Simulation summary

* cubic LuCo3 (Pm-3m, no. 221): r2SCAN K0 123 GPa